HSE06 gives the barium magnesium silicide BaMgSi (space group Pnma, #62) a calculated E_g of 0.41 eV. r2SCAN predicts that Tc2CH (space group P63/mmc, #194) has a magnetic moment of 0.00 μB/atom. r2SCAN gives TiSnO4 (space group P2/c) (temperature: 300) a Γ_4ph/Γ_total of heat-carrying phonons at 300 K (r2SCAN, BTE) of 3 % and a phonon mean-free-path at a normalised accumulated thermal conductivity of 0.5 at 300 K (Peierls–Boltzmann equation, r²SCAN) of 61.6 nm. GW (G0W0 from r2SCAN) gives FePS (space group P21/c, #14) (start: r²SCAN) a calculated E_g of 1.21 eV. Experiment gives it a band gap of 0.25 eV (arsenopyrite type, ceramic, thermal gap, from data above 500 K, resistivity versus temperature).